{"formula": "Y8PtSe3S4", "sg": "R-3m", "case": "neutral antisite sulfur on the selenium sublattice, 32 atoms/cell", "xc": "LDA", "density of states within about 0.4 eV of the Fermi energy [states/eV per atom]": 0.476}
{"formula": "CrNi9Cu2", "sg": "P4/mmm", "xc": "PBEsol", "density of states within about 0.4 eV of the Fermi energy [states/eV per atom]": 1.380, "degree of spin polarisation around E_F [%]": -17.91, "maximum site-projected spin moment [μB]": 0.968}
{"formula": "SnGe7C2", "sg": "I-4m2", "case": "neutral Ge-on-C antisite, 50-atom cell", "xc": "HSE06", "density of states within about 0.4 eV of the Fermi energy [states/eV per atom]": 0.143}
{"formula": "LiNi2P2", "sg": "I4/mmm", "case": "neutral Ni vacancy, 25-atom cell", "xc": "r2SCAN", "density of states within about 0.4 eV of the Fermi energy [states/eV per atom]": 0.497}
{"formula": "La2Mn3RhP4", "sg": "P-4m2", "xc": "PBEsol", "density of states within about 0.4 eV of the Fermi energy [states/eV per atom]": 0.744}
{"formula": "AgSbTe2", "sg": "P-3m1", "xc": "BEEF-vdW", "density of states within about 0.4 eV of the Fermi energy [states/eV per atom]": 0.503}
{"formula": "ordered W0.2Mo0.8Rh", "sg": "P4/mmm", "case": "substitutional palladium impurity at the rhodium site (site 3 of 3), 5% Pd-doped", "xc": "r2SCAN", "density of states within about 0.4 eV of the Fermi energy [states/eV per atom]": 0.605}
{"formula": "Ir3Si2", "sg": "P-3m1", "case": "Cu substituting for Ir (11-fold site), 1 in 18", "xc": "PBEsol", "density of states within about 0.4 eV of the Fermi energy [states/eV per atom]": 0.232}
{"formula": "Ba2CuO3", "sg": "Immm", "xc": "r²SCAN+D4", "density of states within about 0.4 eV of the Fermi energy [states/eV per atom]": 0.124}
{"formula": "Ta8Nb", "sg": "I4/mmm", "xc": "PBEsol", "density of states within about 0.4 eV of the Fermi energy [states/eV per atom]": 1.321}
{"formula": "Ti2Ni", "sg": "Fd-3m", "xc": "SCAN", "density of states within about 0.4 eV of the Fermi energy [states/eV per atom]": 1.239}
{"formula": "Ti2CoNiSi2", "sg": "Pmc21", "xc": "PBEsol", "density of states within about 0.4 eV of the Fermi energy [states/eV per atom]": 0.730, "E_mix (ref. TiCoSi and TiNiSi, both Pnma) [meV per atom]": 8.181}
{"formula": "ScV2AlO6", "sg": "R3", "case": "substitutional silicon impurity at the aluminum site, 1/4 substitution", "xc": "r2SCAN", "remark": "doubtful: the average over energy may be far from the value at the Fermi level itself, and can even change the other way", "density of states within about 0.4 eV of the Fermi energy [states/eV per atom]": 0.237}
{"formula": "Ir2HgO6", "sg": "P-31m", "xc": "r2SCAN", "density of states within about 0.4 eV of the Fermi energy [states/eV per atom]": 0.589, "degree of spin polarisation around E_F [%]": -6.22, "maximum site-projected spin moment [μB]": 0.600}
{"formula": "EuHgSnS4", "sg": "Ama2", "case": "neutral Sn-on-Hg antisite, 28-atom cell", "xc": "HSE06", "density of states within about 0.4 eV of the Fermi energy [states/eV per atom]": 0.030, "degree of spin polarisation around E_F [%]": 82.92, "total magnetization of the cell [μB]": 28, "maximum site-projected spin moment [μB]": 6.920}
{"formula": "Nb3Rh", "sg": "Pm-3n", "case": "Au substituting for Rh, 25% Au", "xc": "r2SCAN", "density of states within about 0.4 eV of the Fermi energy [states/eV per atom]": 0.949}
{"formula": "Nb6WIr", "sg": "Amm2", "xc": "r2SCAN", "density of states within about 0.4 eV of the Fermi energy [states/eV per atom]": 0.649}
{"formula": "ZrSe3", "sg": "P2_1/m", "case": "substitutional iridium impurity at the selenium site (site 3 of 3), 1/24 substitution", "xc": "HSE06+D3(BJ)", "density of states within about 0.4 eV of the Fermi energy [states/eV per atom]": 0.015, "total magnetization of the cell [μB]": 1, "maximum site-projected spin moment [μB]": 0.844}
{"formula": "HfZrMoZn", "sg": "P4mm", "xc": "vdW-DF-cx", "density of states within about 0.4 eV of the Fermi energy [states/eV per atom]": 0.856}
{"formula": "Sr2MgIn3Al4", "sg": "P-4m2", "case": "substitutional cadmium impurity at the aluminum site (site 1 of 3), 1/16 substitution", "xc": "TM", "density of states within about 0.4 eV of the Fermi energy [states/eV per atom]": 0.290}
{"formula": "Nb6Mo5Co", "sg": "C2/m", "case": "neutral vacant molybdenum site (site 2 of 3), 24 atoms/cell", "xc": "PBEsol", "density of states within about 0.4 eV of the Fermi energy [states/eV per atom]": 0.768}
{"formula": "gamma-ZrH", "xc": "r2SCAN", "density of states within about 0.4 eV of the Fermi energy [states/eV per atom]": 0.497}
{"formula": "Sn3Ge4", "sg": "P1", "case": "substitutional arsenic impurity at the tin site (site 2 of 6), 1/12 substitution", "xc": "r²SCAN+rVV10", "density of states within about 0.4 eV of the Fermi energy [states/eV per atom]": 0.159}
{"formula": "IrAl3", "sg": "P6_3/mmc", "case": "substitutional mercury impurity at the aluminum site (3-fold site), 16.7% Hg-doped", "xc": "r2SCAN", "density of states within about 0.4 eV of the Fermi energy [states/eV per atom]": 0.164}